{"formula": "intermetallic Ag2Cu3PdSn2", "sg": "Pm, no. 6", "xc": "LDA", "⟨dNN⟩ (Pd site, 12-fold coordination) [Å]": 2.766}
{"formula": "intermetallic PdAuAg6In4", "sg": "Cm, no. 8", "xc": "PBEsol", "⟨dNN⟩ (Pd site, 12-fold coordination) [Å]": 2.918}